cubic InP (indium phosphide) (#216), Fe_In substitutional defect at a 30° Shockley partial with P core, Burgers vector 1/6⟨112⟩, line along ⟨110⟩, glide plane (111), core structure: glide set, with its core atoms paired along the line, one defect per 16.7 Å of line | r²SCAN | distance from Fe to its nearest atom (in the bulk, charge -1) 2.38 Å | Löwdin charge of Fe (in the bulk, charge -1) 0.98 e | Hirshfeld moment of Fe (in the bulk, charge -1) 3.34 μB